ordered Zr₀.₄Ti₀.₆N (R3̄m), Sn-for-Ti substitution (Sn_Ti) (site 1 of 2), 1 in 12 by DFT-r2SCAN → substitution energy 6.66 eV
scandium thallium selenide ScTlSe₂ (R3̄m), (112̄0) slab, 5.8 Å film by DFT-PBEsol → surface energy 0.67 J/m2
indium aluminum antimonide In₂AlSb₃ (P3m1) by DFT-r2SCAN → theoretical widest gap near the Fermi level 0.540 eV, theoretical gap between filled and empty levels 0.540 eV
alpha-NaVO3 (C2/c), (001) surface, 8.4 Å film by DFT (LDA) (remark: doubtful: it includes the strain energy of another functional's geometry) → surface energy 0.54 J/m2
B3 ZrC, neutral interstitial O atom (Oᵢ), 32-atom cell, C-rich by DFT-PBE → defect formation energy -1.84 eV
Hg₄Cd₄Se₄Te₃S (Imm2) by Stillinger-Weber (force field) → shear modulus (Hill average) 21.41 GPa, Young's modulus (Hill average) 56.10 GPa, highest zone-centre vibration of the computed cell 324.2 cm⁻¹, energy of mixing from HgCdSeTe and HgCdSeS in the Pmm2 structure 9.713 meV/atom
cubic Cs₃AlF₆ (Fm3̄m), neutral vacancy on the Cs sublattice (V_Cs) (6-fold site), 40-atom cell, from the pure elements by PET-OMat-S (machine-learned potential) (remark: doubtful: the cells may differ in a second way, such as a distortion that only some of them made, so their differences needn't come from the stated change) → defect formation energy 4.11 eV
AgInSn (Amm2), (010) surface, 6.9 Å film by DFT-PBE (remark: doubtful: it includes the strain energy of another functional's geometry) → surface energy 0.48 J/m2